1. orthorhombic Al2CoFe (space group Pmma), Al-site Sn (Sn(Al)) (next to 2 Co and 6 Fe), 1/16 substitution: SevenNet-0 (machine-learned potential) energy of substitution 1.3 eV
2. MgZn2-type Cd2Yb, neutral Cd vacancy (V(Cd)) (12-fold site), supercell size: 36 atoms: r2SCAN meta-GGA average displacement of first-nearest-neighbor atoms away from the defect site -0.034 Å, maximum host-atom displacement 0.137 Å
3. Ga2TeS, Ga-site Cd (Cd(Ga)) (next to 1 Ga, 1 S and 2 Te) in a sheet, 1/16 substitution: r2SCAN meta-GGA work function Φ 5.6 eV
4. orthorhombic Si3C (space group Cmcm): MACE-MPA-0 (machine-learned potential) (remark: doubtful: it relaxed to a cell whose proportions differ from the given one's by over 8%) atomic volume 15 Å³ per atom